Calculated properties

With PET-OMAD-S (machine-learned potential), we obtain for CrV4 (R-3m, No. 166) (under 12 GPa) a lowest Γ-point phonon frequency excluding acoustic modes (imaginary reported as negative) of 201.7 cm^-1.
With r2SCAN, we obtain for SnIrTe (P2_1/c, No. 14) (-4.5% (001) biaxial strain) a lowest Γ-point phonon frequency excluding acoustic modes (imaginary reported as negative) of 69.63 cm^-1.
With EAM (force field), we obtain for NiAg5 (Cmmm) a lowest Γ-point phonon frequency excluding acoustic modes (imaginary reported as negative) of 97.12 cm^-1.
With optPBE-vdW, we obtain for GeSb4Se7 (P-3m1, No. 164) ([1-100], [0001] shear strain component = +1.5%) a lowest Γ-point phonon frequency excluding acoustic modes (imaginary reported as negative) of 13.86 cm^-1.
With HSE06, we obtain for V3C2 (R-3c) a lowest Γ-point phonon frequency excluding acoustic modes (imaginary reported as negative) of 151.1 cm^-1.
Calculations on ScMgNO (P4/mmm, No. 123) (under 2.5 GPa) with PBEsol yield a lowest Γ-point phonon frequency excluding acoustic modes (imaginary reported as negative) of 251.9 cm^-1, an orientation-averaged phonon thermal conductivity at room temperature of 29.16 W/mK, a κ_lat ⊥ c at room temperature of 29.78 W/mK, a phonon thermal conductivity along the c-axis at room temperature of 27.91 W/mK and an average lattice thermal conductivity of the isotopically pure crystal at room temperature of 30.10 W/mK.
With PBEsol, we obtain for Au2Nb3 (I4/mmm, No. 139) (+3% axial strain in the [100] direction) a lowest Γ-point phonon frequency excluding acoustic modes (imaginary reported as negative) of 91.99 cm^-1.
With PET-OMAD-S (machine-learned potential), we obtain for Al2ZnCa (R-3m, No. 166) a lowest Γ-point phonon frequency excluding acoustic modes (imaginary reported as negative) of 48.15 cm^-1.
Calculations on Al2Se3 (Cc, No. 9) (+2% (001) biaxial strain) with r2SCAN yield a lowest Γ-point phonon frequency excluding acoustic modes (imaginary reported as negative) of 55.23 cm^-1, a mean electronic dielectric constant ε∞ of 5.216 and an orientationally averaged refractive index in the long-wavelength limit of 2.284.
With PBEsol, we obtain for SnRh2Y (I4/mmm, No. 139) ([110], [001] shear strain component = +3%) a lowest Γ-point phonon frequency excluding acoustic modes (imaginary reported as negative) of 120.5 cm^-1.
With MACE-MPA-0 (machine-learned potential), we obtain for Cu2Al2S2TeSe (Cm, No. 8) (constrained to the Sc2Cu2S2TeSe lattice) a lowest Γ-point phonon frequency excluding acoustic modes (imaginary reported as negative) of -52.49 cm^-1.
With HSE06, we obtain for Ti4BN3 (Pm-3m, No. 221) a lowest Γ-point phonon frequency excluding acoustic modes (imaginary reported as negative) of 284.2 cm^-1.
Calculations on KLiS (P-6m2) with optPBE-vdW yield a lowest Γ-point phonon frequency excluding acoustic modes (imaginary reported as negative) of 130.0 cm^-1.
With r2SCAN+D3(BJ), we obtain for Sn2Ta2S7Se (P3m1, No. 156) (-1.5% axial strain in the [11-20] direction) a lowest Γ-point phonon frequency excluding acoustic modes (imaginary reported as negative) of 17.20 cm^-1.
Calculations on AlGaCuTi (Pmmm, No. 47) (constrained to the HfCuGaAl lattice) with r2SCAN yield a lowest Γ-point phonon frequency excluding acoustic modes (imaginary reported as negative) of 107.4 cm^-1, an electron-phonon interaction constant lambda of 0.253 and an electronic mean free path at room temperature of 9.358 nm.
Calculations on GaPt5P (P4/mmm, No. 123) (-1.5% axial strain in the [110] direction) with SevenNet-l3i5 (machine-learned potential) yield a lowest Γ-point phonon frequency excluding acoustic modes (imaginary reported as negative) of 52.69 cm^-1.